{"formula": "trigonal Nb2SSeTe2", "sg": "P3m1, No. 156", "case": "using the Re2SSeTe2 cell parameters", "xc": "rev-vdW-DF2", "density of states within about 0.2 eV of the Fermi level [states/eV per atom]": 1.168}
{"formula": "orthorhombic ordered W0.5Mo0.5", "sg": "Cmme, No. 67", "case": "+1.6% isotropic strain within the (001) plane", "xc": "PBEsol", "density of states within about 0.2 eV of the Fermi level [states/eV per atom]": 0.549, "energy relative to the unstrained cell [meV/atom]": 11.55, "mean in-plane stress, positive in tension [GPa]": 7.186}
{"formula": "hcp magnesium", "xc": "revTPSS", "density of states within about 0.2 eV of the Fermi level [states/eV per atom]": 0.372, "mean Fermi velocity [10⁵ m/s]": 9.852}
{"formula": "Ir2Se3Te", "sg": "P3m1", "xc": "PBE+D3(BJ)", "density of states within about 0.2 eV of the Fermi level [states/eV per atom]": 0.719}
{"formula": "hexagonal niobium nitride", "sg": "P63mc, No. 186", "xc": "PBEsol", "density of states within about 0.2 eV of the Fermi level [states/eV per atom]": 0.291, "mean Fermi velocity [10⁵ m/s]": 3.267}
{"formula": "hexagonal LiNbBr3", "sg": "P63/mmc, No. 194", "xc": "PBEsol", "remark": "doubtful", "density of states within about 0.2 eV of the Fermi level [states/eV per atom]": 0.473}
{"formula": "lithium niobate-type TiFeO3", "xc": "PBE", "remark": "doubtful", "density of states within about 0.2 eV of the Fermi level [states/eV per atom]": 0.399, "spin polarisation near the Fermi level [%]": -99.96}
{"formula": "hexagonal Cs3NbAl2Si3", "sg": "P-62m, No. 189", "xc": "PBEsol", "density of states within about 0.2 eV of the Fermi level [states/eV per atom]": 0.922}
{"formula": "tetragonal copper dialuminide", "sg": "I4/mmm, No. 139", "xc": "PBE", "density of states within about 0.2 eV of the Fermi level [states/eV per atom]": 0.387}
{"formula": "L12 SnNi3", "sg": "Pm-3m, No. 221", "xc": "LAK", "remark": "doubtful", "density of states within about 0.2 eV of the Fermi level [states/eV per atom]": 0.537}
{"formula": "alpha′-Ag3In", "xc": "PBEsol", "remark": "doubtful", "density of states within about 0.2 eV of the Fermi level [states/eV per atom]": 0.317, "mean Fermi velocity [10⁵ m/s]": 11.75}
{"formula": "hexagonal ordered NiSe0.5S0.5", "sg": "P-6m2, No. 187", "xc": "PBEsol", "density of states within about 0.2 eV of the Fermi level [states/eV per atom]": 0.653, "mean Fermi velocity [10⁵ m/s]": 3.499}
{"formula": "Ni3Zn2Al", "sg": "P4/mmm", "case": "+2.4% uniaxial strain along [110], other dimensions held", "xc": "PBE", "density of states within about 0.2 eV of the Fermi level [states/eV per atom]": 0.512, "energy relative to the unstrained cell [meV/atom]": 4.543, "uniaxial stress, positive in tension [GPa]": 5.213}
{"formula": "InS", "sg": "F-43m", "xc": "PBEsol", "density of states within about 0.2 eV of the Fermi level [states/eV per atom]": 0.581, "mean Fermi velocity [10⁵ m/s]": 4.654}
{"formula": "orthorhombic Ti3Sn", "sg": "Cmcm, No. 63", "case": "uniaxially strained by +1% along [010]", "xc": "r2SCAN", "density of states within about 0.2 eV of the Fermi level [states/eV per atom]": 0.851, "energy relative to the unstrained cell [meV/atom]": 0.580, "uniaxial stress, positive in tension [GPa]": 1.443}
{"formula": "hexagonal CuCo3", "sg": "P-6m2, No. 187", "case": "+3.38% shear deformation between [1-100] and [0001]", "xc": "PBE", "density of states within about 0.2 eV of the Fermi level [states/eV per atom]": 1.019, "mean Fermi velocity [10⁵ m/s]": 2.753, "spin polarisation near the Fermi level [%]": -69.28, "largest spin moment on one atom [μB]": 1.729, "energy relative to the unstrained cell [meV/atom]": 2.727}